DFT results

- Ca5Al5Bi (P-6m2): DFT (r2SCAN) product of resistivity and electron mean free path along the least favourable axis 257 ×10⁻¹⁶ Ω m²
- Fe3Rh2Pd (P4/mmm): DFT (r2SCAN) product of resistivity and electron mean free path along the least favourable axis 14.1 ×10⁻¹⁶ Ω m², transport spin polarisation 62 %
- La3Co4P4 (Immm): DFT (r2SCAN) product of resistivity and electron mean free path along the least favourable axis 28.2 ×10⁻¹⁶ Ω m²
- Ti5CrRu4 (P4/mmm): DFT (r2SCAN) product of resistivity and electron mean free path along the least favourable axis 28.1 ×10⁻¹⁶ Ω m², transport spin polarisation 11 %